Task: estimate the RPBE ΔSCF on r2SCAN+rVV10 geometries result for a surface Ru atom (bonded to 4 H and 9 Ru; 0.1 Å above the adsorbate-free surface's top heavy atom) beside intact adsorbed O2 on Ru(0001), with a full layer of H in fcc hollows (coverage 0.99 per nm²) (remark: at best metastable, as a reacted form is lower; a bond of the surface opens).
Answer: Ru 3d5/2 BE (vs. E$_F$, one-point calibration to experiment) 279.97 eV and Ru 3d5/2 core-level shift with respect to the substrate line -0.03 eV

Q: What does ωB97M-V//ωB97X-D3(BJ) give for the reaction Ag(NH$_3$)(g) → Ag(g) + NH$_3$(g) (remark: not checked against measurements)?
A: The bond dissociation energy D_0 is 0.24 eV.

Q: What does B2GP-PLYP-D3(BJ)//ωB97X-D3(BJ) give for gaseous Si(tBu)F2 (name: (tert-butyl)difluorosilicon)?
A: The electron affinity (adiabatic) is 1.64 eV.

Q: What does r2SCAN+rVV10 give for atomically adsorbed fluorine on bare α-Al$_2$O$_3$(1$\bar{1}$02) (coverage of 0.82 × 10¹⁴ cm⁻²) (remark: not checked against measurements; the gap nearly closes, so it's sensitive to the cell and method)?
A: The electronic adsorption energy ΔE$_{ads}$, exothermic negative is -2.92 eV and the E(adsorbate/surface) − E(surface) − ½E(F$_2$) is -2.06 eV.

Q: What does r2SCAN give for an O vacancy (charge +1; the missing O was bonded to 3 Ga; nearest metals Ga at 1.7 Å, Ga at 2.4 Å, Zn at 3.3 Å, Zn at 3.4 Å and Ga at 3.5 Å) in amorphous Ga-Zn oxide (Ga:Zn = 2:1) (remark: not checked against measurements; a learned potential made the glass; this form is never the stable one in HSE06)?
A: The root-mean-square width of the entire electron spin resonance spectrum arising from indium, gallium and hydrogen hyperfine interactions is 128.3 mT, the rms width of the whole ESR spectrum from In, Ga and H hyperfine coupling with the dominant nucleus omitted is 4.3 mT and the participation ratio P of the spin distribution (~170-atom cell, whole cell = 1) is 0.025.

Q: What does r2SCAN+rVV10 give for the H$_2$O adsorption complex on clean Pd(111) (0.95 intact molecules per nm²)?
A: The surface deformation energy is 0.01 eV, the distortion energy of the adsorbate, E$_{dist}$,ads is 0.00 eV, the interaction term of the adsorption energy, with adsorbate and surface in their deformed geometries is -0.53 eV, the non-local dispersion part of the adsorption energy is -0.14 eV, the change in zero-point energy upon adsorption is 0.06 eV and the ω$_{max}$ of the adsorbate (harmonic) is 3792 1/cm.

Task: estimate the B2GP-PLYP-D3(BJ)//ωB97X-D3(BJ) result for the electron-induced fragmentation of gas-phase ReH into H⁺, a neutral rhenium atom and 2 outgoing electrons (remark: not checked against measurements).
Answer: 0 K thermochemical limit for the reaction 15.61 eV

Q: What does PBEsol on HSE06 geometries give for the (C$_\text{O}$–F$_\text{O}$) defect complex in monoclinic gallium oxide (charge 0, spin 1/2, on the O site with 3 Ga at a mean 1.91 Å and the O site with 3 Ga at a mean 1.87 Å, about C1 symmetry, nucleus: O with 3 Ga at 1.87 to 1.93 Å, 3.04 Å from the atom with the most spin) (remark: this charge is never the stable one)?
A: The ¹⁷O A$_{iso}$ is -5.92 MHz, the anisotropic ¹⁷O hyperfine coupling constant b (A∥ = a + 2b) is -2.53 MHz, the e²qQ/h for ¹⁷O is 4.91 MHz and the local spin population from Voronoi analysis is 0.014 electrons.

Task: estimate the r2SCAN+rVV10//rev-vdW-DF2 result for the reaction CH3N(CH3)CH2CN(CH3)CH3* → CH3N(CH2)CH2CN(CH3)CH3* + H* on Ni(111) (remark: not checked against measurements).
Answer: reaction energy with each species adsorbed separately -0.05 eV

Q: What does vdW-DF2 give for 2,2,6,6-tetramethyl-3,5-heptanedione (enol) adsorbed on bare TiN(100) (0.56 intact molecules per nm²)?
A: The shortest O_ads–Ti_surf bond distance is 2.00 Å.

Task: estimate the r2SCAN + Boltzmann transport with a constant mean free path result for cesium copper selenide (Cs$_2$Cu$_5$Se$_4$) in Cmcm (structure optimized with r2SCAN, axes chosen so that b > c > a) (remark: this method missed its lab check; a component's sign depends on the scattering that is assumed; so anisotropic that a polycrystal's value can lie far from the mean; numerically unsure, as it hardly conducts in one direction).
Answer: initial slope dρ_H/dB of the ordinary Hall resistivity for B ∥ a at 295 K (negative if electron-like) 110 ×10⁻¹⁰ m³/C, ordinary R$_H$ (B ∥ b, B → 0, 295 K) 13.3 ×10⁻¹⁰ m³/C, initial slope dρ_H/dB of the ordinary Hall resistivity at 295 K for B ∥ c (negative if electron-like) 9.06 ×10⁻¹⁰ m³/C and low-field ordinary Hall constant at 295 K, averaged over field directions (positive if hole-like) 44.0 ×10⁻¹⁰ m³/C

Task: estimate the HSE06 on r2SCAN geometries result for a Zn atom (bonded to 4 O; 2.52 Å from the defect) at an O vacancy holding one H (charge -1; as H on metal; the missing O was bonded to 1 Ga and 3 Zn; nearest metals Ga at 1.7 Å, Zn at 2.0 Å, Zn at 2.7 Å, Zn at 3.1 Å and Zn at 3.2 Å) in amorphous In-Ga-Zn oxide (In:Ga:Zn = 1:3:6) (remark: such values missed their lab check; a learned potential made the glass; it may ionize in a larger cell; metals trap two of the electrons, and in HSE06 such forms are almost never as stable as charge +1).
Answer: ⁶⁷Zn NMR quadrupolar coupling parameter C_Q 23.0 MHz